Computed values

compound & space group & case & method & remark & result \\
\hline
the reaction Si2Cl6* → SiCl2SiCl3* + Cl* on Si-terminated CoSi2(111) precovered with 2.7 Me-amd per nm² & - & 1.49 nm² cell, Me-amd: N,N'-dimethylacetamidinate & harmonic transition-state theory on optB88-vdW//rev-vdW-DF2 & the same calculation in rev-vdW-DF2 missed its lab check on clean surfaces' barriers; the layer has a lower arrangement that the search missed; the barrier may be too low, as DFT didn't follow the whole path; may be too fast, as any rise to the separated fragments isn't counted & log10 of the forward rate constant in s⁻¹ at 200 °C 11.4; log10 of the forward rate constant in s⁻¹ at 300 °C 11.7; log10 of the forward rate constant in s⁻¹ at 400 °C 11.9; log10(s$_{r}$) at 300 °C, with s$_{r}$ the reactive sticking coefficient without blocking by the layer 0.0 \\
GaN in the flat-layer P6_3/mmc-type hexagonal structure (planarity imposed), with Mg on 6.25% and W on 2.08% of cation sites & - & zero external stress, random alloy modelled by one Ga$_{44}$Mg$_{3}$WN$_{48}$ SQS & r2SCAN+rVV10 & not checked against measurements & a lattice parameter 3.322 Å; c-axis lattice parameter 4.669 Å \\
gaseous GaF2I & - & name: difluoroiodogallium & binary-encounter-Bethe (BEB) theory on G0W0 levels//ωB97X-D3(BJ) & this method missed its lab check & peak electron-impact TICS 9.56 Å² \\
reaction Al(C2H5)2* + ZrCpCl3* → Al(C2H5)2Cl* + ZrCpCl2* on Al-terminated D023-ZrAl3(110) & - & - & harmonic transition-state theory on rev-vdW-DF2 & this method missed its lab check on barriers; a reactant or product has no intact minimum; further bonds break past the saddle & log10 k$_{b}$ (s⁻¹ per site, unit coverages) at 300 °C 4.9 \\
Nb4N3 & I4/mmm & dissolved Ga, rich limits set by the pure elements or spontaneous vacancies, ignoring other compounds & PBEsol on r2SCAN geometries & not checked against measurements & equilibrium interstitial diffusion activation energy Q in the Nb-rich limit, measured from its lowest-energy site 4.65 eV; equilibrium interstitial diffusion activation energy Q in the N-rich limit, measured from its lowest-energy site 6.68 eV \\
ordered GeSe$_{0.75}$S$_{0.25}$ & P$\bar{1}$, No. 2 & Ag in an interstitial position ($\mathrm{Ag_{i}}$), ordered alloy & r2SCAN+rVV10 with HSE06 band edges & a lower state may be missing; less sure for a partly filled d or f shell & charge-state transition level (1−/1+) referenced to the VBM 0.95 eV; charge-state transition level (1−/1+) under the CBM 0.50 eV \\
a-InGaZnO (In:Ga:Zn = 5:1:3) & - & In atom (bonded to 5 O; 3.27 Å from the defect) at interstitial H (charge -1; as a hydroxyl; nearest metals In at 2.3 Å, Zn at 2.5 Å, In at 2.5 Å, In at 2.7 Å and Zn at 3.0 Å) & r²SCAN & not checked against measurements; a learned potential made the glass; metals trap two of the electrons, and in HSE06 such forms are almost never as stable as charge +1; includes a lasting rearrangement of the glass; without the cell's charged background, about 0.2 eV higher per unit of positive charge; with the core hole its sign may differ & In 1s XPS binding energy shift (initial-state approximation) referenced to the mean of all In sites in the defect-free film 0.00 eV; change in the atom's initial-state In 1s binding energy on introducing the defect 0.04 eV \\
H/Ru(0001) (1 ML, fcc hollow) & - & N atom (in C16H41HfN4, which has no bond to the surface; bonded to 2 C and Hf; one of 3 alike) of reacted Hf(NEt2)4 (turned into C16H41HfN4 (with H from the slab, with no bond to the surface)), adsorbate coverage of 0.63 per nm² & r2SCAN on r2SCAN+rVV10 geometries & other products may be lower & net Bader charge of the nitrogen atom in the ground state -1.28 e; initial-state ΔBE(N 1s) range across like atoms (max − min) 0.36 eV \\
beta-Ga$_{2}$O$_{3}$ & - & S-on-O substitution paired with a vacant Ga site ($\mathrm{S_{O}}$–$\mathrm{Va_{Ga}}$), Ga site with 4 O neighbours at a mean 1.84 Å and O site with 3 Ga neighbours at a mean 1.87 Å, magnetic moment 1 μ_B at q = +2 and 0 μ_B at q = +1, metastable configuration at q = +1 & HSE06 & it has rearranged away from the named sites; one charge is never the lowest (negative U); the same atoms are lower as another defect; such energies were too low in their lab check & vertical optical ionization energy, electron to the conduction band, initial charge state +1 2.79 eV \\
a-InGaZnO (In:Ga:Zn = 1:4:1) & - & In atom (with a share of the trapped electrons; neighbours O at 2.08, 2.11, 2.26 and 2.34 Å; nearest metal Ga at 2.62 Å; 5.64 Å from the defect) at interstitial H (charge -1; as a hydroxyl; nearest metals Zn at 2.4 Å, Ga at 2.4 Å, Ga at 2.4 Å, Ga at 2.5 Å and Ga at 2.7 Å) & HSE06 on r2SCAN geometries & such values missed their lab check, which had only other elements; a learned potential made the glass; metals trap two of the electrons, and in HSE06 such forms are almost never as stable as charge +1; includes a lasting rearrangement of the glass & C_Q(¹¹⁵In) -340 MHz; η (EFG) 0.77 \\
Ge-I & - & In on a lattice site paired with the vacancy ($\mathrm{In_{Ge}}$–$\mathrm{Va_{Ge}}$), at the measured lattice, charge -2, spin 1/2, about C2h symmetry, nucleus: Ge with 4 Ge at 2.44 to 2.45 Å, 4.13 Å from the atom with the most spin, mean of 4 alike, the higher in isotropic coupling's size of 2 such & PBEsol on HSE06 geometries & probably depends on the cell's size; sensitive to the k-mesh & integrated spin magnetization in the atom's Voronoi volume 0.014 electrons \\
amorphous ternary oxide containing indium and zinc in a mole ratio of 2 to 1 & - & O atom (bonded to 1 In and 3 Zn; 2.70 Å from the defect) at an O vacancy (charge 0; the missing O was bonded to 1 In and 2 Zn; nearest metals Zn at 1.7 Å, In at 1.8 Å, Zn at 2.4 Å, In at 3.5 Å and In at 3.5 Å) & r²SCAN & such values missed their lab check; a learned potential made the glass; includes a lasting rearrangement of the glass; the sign means little, as η is near 1 & ¹⁷O C_Q 4.02 MHz; η (EFG) 0.91 \\
amorphous ternary oxide containing gallium and zinc in a mole ratio of 1 to 5 & - & O atom (neighbours Ga at 1.81 Å (which has 4 O), Zn at 1.95 Å (4 O), Zn at 1.95 Å (4 O); 3.18 Å from the defect) at an O vacancy holding one H (charge +1; as H on metal; the missing O was bonded to 1 Ga and 3 Zn; nearest metals Zn at 1.7 Å, Zn at 2.1 Å, Zn at 2.2 Å, Ga at 3.0 Å and Zn at 3.4 Å) & HSE06 on r2SCAN geometries & such values missed their lab check; a learned potential made the glass; the sign means little, as η is near 1 & ¹⁷O C_Q -5.59 MHz; η (EFG) 0.99 \\
2H-WSe2 (P63/mmc) with S on 2.08% of the Se sites (6.7×10²⁰ cm⁻³) & - & bulk layered crystal, periodic array of neutral dopants, at the undoped r2SCAN+rVV10 lattice, no spin-orbit coupling & r2SCAN on r2SCAN+rVV10 geometries & not checked against measurements & scattering potential of the dopant for conduction electrons (product of cell volume and r.m.s. matrix element, wave vector change 0.64 Å⁻¹, 0.01 eV from the band edge) 6 eV Å³ \\
a-InGaZnO (In:Ga:Zn = 4:1:1) & - & O atom (neighbours Zn at 2.00 Å (which has 4 O), In at 2.14 Å (6 O), In at 2.18 Å (6 O), In at 2.18 Å (5 O)), quenched structure 5, no defects, broadening of 1 eV, energy axis shifted so the ZnO peak matches experiment & r2SCAN with half a core hole & such values missed their lab check; a learned potential made the glass & O K-edge absorption threshold (taken at a cross-section of 0.25 Mb) 531.26 eV; center of gravity of the O K-edge absorption from 528 to 548 eV 538.86 eV; O K-edge XANES peak energy (peak 1 of 3) 533.1 eV; absorption peak position E$_{peak}$ at the O K edge (peak 2 of 3) 535.6 eV; position of the 3rd of 3 oxygen K-edge X-ray absorption peaks 539.2 eV \\
interstitial B at the metastable form of the coincidence interface of C54 TiSi2(001) with N-terminated TiN(111) & - & lowest-energy site, 1.38 nm² per solute atom, 7:19 surface-cell supercell match, 4.2° in-plane twist, strain of -3.1% and -3.6% applied to TiN, a < b < c & r²SCAN & an idealized interface, with no sites tried inside the TiN; the clean interface may be only metastable & d$_{min}$(B-Si) at the B solute 1.93 Å; d$_{min}$(B-Ti) at the B solute 2.48 Å; atoms-in-molecules (AIM) charge of the B solute atom -2.25 e; V$_{Voronoi}$ of the B solute 10.7 Å^3 \\
a-InGaZnO (In:Ga:Zn = 1:1:2) & - & O atom (bonded to 1 In and 2 Zn; 2.71 Å from the defect) at an O vacancy (charge +2; the missing O was bonded to 1 Ga and 3 Zn; nearest metals Zn at 1.7 Å, Zn at 2.4 Å, Ga at 2.4 Å, Zn at 3.0 Å and Ga at 3.3 Å) & HSE06 on r2SCAN geometries & such values missed their lab check; a learned potential made the glass; includes a lasting rearrangement of the glass & ¹⁷O C_Q 3.96 MHz \\
Os & P6$_{3}$/mmc, No. 194 & Y in solid solution & r²SCAN & this method missed its lab check on differences between solutes & equilibrium activation enthalpy of vacancy-assisted diffusion, with its most stable site as the zero of energy 5.39 eV \\
the reaction CH3CH(CH3)OH* → CH3CH(CH3)O* + H* on Ir(111) precovered with 3.1 acac per nm² & - & 1.61 nm² cell, acac: acetylacetonate & optB88-vdW//rev-vdW-DF2 & the same calculation in rev-vdW-DF2 missed its lab check on clean surfaces' barriers; the layer has a lower arrangement that the search missed; the search may have missed a lower arrangement of the layer & activation barrier relative to the adsorbed reactant 0.99 eV; TS energy vs. gas-phase reactant 0.44 eV \\
bare silicon (111) in the adatom and rest-atom (2×2) reconstruction & - & O atom (bonded to C, and to Si of the surface) of intact adsorbed acetic acid, adsorbate coverage of 0.65 per nm² & HSE06 ΔSCF on r2SCAN+rVV10 geometries & the real surface's full reconstruction is left out; at best metastable, as a reacted form is lower; a bond of the surface opens & O 1s binding energy (referenced to the vacuum level of the adsorbate-free surface, calibrated to one measured line) 536.08 eV \\
InN (P63mc) with C on 1.39% of the In sites (4.5×10²⁰ cm⁻³) & - & periodic array of neutral dopants, at the undoped r2SCAN lattice, site symmetry m, no spin-orbit coupling & TASK on r2SCAN geometries & not checked against measurements & scattering potential of the dopant for conduction electrons (product of cell volume and r.m.s. matrix element, wave vector change 0.37 Å⁻¹, 0.90 eV from the band edge) 5 eV Å³ \\
reaction Cu(hfac)2* → Cu(hfac)* + hfac* on Al/Cu-terminated θ-CuAl2(101) & - & hfac: hexafluoroacetylacetonate & harmonic transition-state theory on optB88-vdW//rev-vdW-DF2 & the same calculation in rev-vdW-DF2 missed its lab check on barriers; the surface itself rearranges; the program warned about an electronic state; it probably has a faster way to split; no saddle was found on the path; further bonds break past the saddle & log10 k$_{b}$ (s⁻¹ per site, unit coverages) at 300 °C 2.0 \\
HfC & Fm-3m & Al migration by the vacancy mechanism, on C's site, paired with a vacancy of C & RPBE on r2SCAN geometries & the same calculation in r2SCAN missed its lab check & activation energy of diffusion at a fixed vacancy concentration 2.63 eV \\
a-InGaZnO (In:Ga:Zn = 3:1:1) & - & H atom (neighbours Zn at 1.70 Å (which has 3 O), Zn at 1.81 Å (3 O), In at 2.17 Å (5 O); nearest O at 2.57 and 2.86 Å) at an O vacancy holding one H (charge -1; as H on metal; the missing O was bonded to 2 In and 2 Zn; nearest metals Zn at 1.8 Å, Zn at 1.9 Å, In at 2.1 Å, In at 2.6 Å and Zn at 3.7 Å) & HSE06 on r2SCAN geometries & such values missed their lab check, which had only other elements; a learned potential made the glass; it may ionize in a larger cell; metals trap two of the electrons, and in HSE06 such forms are almost never as stable as charge +1 & C_Q(²H) 0.048 MHz; η (EFG) 0.86 \\
monoclinic HfO2 & P21/c & Lu on Hf's site next to Sn on Hf's site, charge 0, spin 1/2, about C1 symmetry & HSE06 & - & spin population summed over all Hf atoms -0.02 electrons; spin population summed over all Lu atoms 0.01 electrons; spin population summed over all O atoms 1.02 electrons; spin population summed over all Sn atoms -0.01 electrons \\
an N vacancy near the interface of Al2SiO5 on GaN(0001) & - & 6.1 Å into the GaN from interface 2, the N face, (000-1), of GaN against Al2SiO5, at a site bonded to 4 Ga & TASK & one site in one model; the same calculation in HSE06 missed its lab check & U_eff (q = +1) 2.72 eV; U_eff (q = 0) -0.16 eV \\
amorphous In-Ga oxide (In:Ga = 1:5) & - & O atom (bonded to 3 Ga at 1.82 to 1.99 Å), defect-free, quenched sample 8 & LAK on r2SCAN geometries & such values missed their lab check; a learned potential made the glass & ¹⁷O C_Q 4.64 MHz \\
amorphous In$_{2}$O$_{3}$ with an amorphous HfO$_{2}$ overlayer & - & In atom (bonded to 5 O at 2.08 to 2.21 Å and 1 N at 2.27 Å; bonded to the added N; 3.4 Å into the amorphous In2O3 from the interface) at an O vacancy with added N (charge +5; 1.6 Å into the amorphous In2O3 from the interface) in a stack & PBEsol ΔSCF on HSE06 geometries & atoms' shifts narrowly missed their lab check; one small model of the interface; includes a wider rearrangement of the stack; atoms move off their sites & In 3d CLS vs. mean BE inside defect-free a-In$_{2}$O$_{3}$ 0.29 eV; initial-state contribution to the In 3d core-level shift relative to the mean line position inside defect-free amorphous In$_{2}$O$_{3}$ 0.31 eV; In 3d CLS, screening part (ref. mean line inside defect-free a-In$_{2}$O$_{3}$) -0.02 eV \\
bare diamond(100), with symmetric dimers (2×1) & - & surface C atom (bonded to H and 3 C; 0.1 Å above the adsorbate-free surface's top heavy atom) beside reacted Hf(NMe2)4 (split into C8H23HfN4 (on C) and H (on C)), coverage 0.99 per nm² & r2SCAN+rVV10 & other products may be lower & d(C–H) 1.09 Å; d$_{min}$(C–C) 1.53 Å; longest C–C bond length 1.61 Å \\
MgZnO2 (Pmc21) with In on 12.5% of the Zn sites (2.6×10²¹ cm⁻³) & - & ordered alloy, periodic array of neutral dopants, at the undoped r2SCAN lattice, no spin-orbit coupling & r²SCAN & not checked against measurements & Fermi-surface band velocity as a fraction of the undoped band's, corrected for folding by the dopant superlattice 0.96; spectral weight of the unfolded band at the Fermi surface 75 %; site-projected band weight on In (Fermi surface) 28 %; percentage contribution of the replaced atom to the undoped band at the Fermi level 3.9 % \\
4H-SiC(000$\bar{1}$) with a single hydrogen atom chemisorbed on each first-layer C atom & - & etch step (*Si)3CH + HF(g) + H2O(g) → (*Si)3CF + H2(g) + H2O(g) (HF replacing H, with H2O as the proton's relay), 0.98 nm² surface cell & r2SCAN+rVV10 & on the hexagonally stacked one of this polytype's two terraces & slab valence band maximum (VBM) including surface states, relative to vacuum, before reaction -4.09 eV; slab LUMO energy vs. vacuum before the reaction step -1.16 eV; vacuum-referenced energy of the slab's highest occupied state after reaction and desorption of any volatile product -4.50 eV; lowest unoccupied energy level of the slab relative to vacuum after the reaction step and removal of any gaseous product -1.63 eV \\
amorphous SiOₓ with x = 1.5 (modelled as Si44O66) & - & one HF molecule & transition-state theory on r2SCAN on r2SCAN+rVV10 geometries & not checked against measurements; the glass is a bond-switching model; uncertain by an order of magnitude or more; a real film may be far more permeable; in some cells a lower path may be missing & common logarithm of the infinite-dilution permeability in mol m⁻¹ s⁻¹ Pa⁻¹ at T = 200 °C (median of 5 supercells) -18.0; common logarithm of the infinite-dilution permeability in mol m⁻¹ s⁻¹ Pa⁻¹ at T = 400 °C (median of 5 supercells) -17.1; common logarithm of the infinite-dilution permeability in mol m⁻¹ s⁻¹ Pa⁻¹ at T = 900 °C (median of 5 supercells) -16.2 \\